{"compound": "CdHgSSe", "space_group": "R3m, #160", "system": "-1.5% [0001] uniaxial strain, lateral dimensions fixed", "method": "DFT-PBE", "total energy per atom referenced to zero strain [meV atom⁻¹]": 1.617, "σ (uniaxial, tension positive) [GPa]": -1.176}
{"compound": "AgK5S3", "space_group": "P-62m, #189", "system": "(0001) biaxial strain, ε = +1.5%", "method": "DFT (LDA)", "total energy per atom referenced to zero strain [meV atom⁻¹]": 3.015, "half-trace of the in-plane stress tensor (compression negative) [GPa]": 1.034}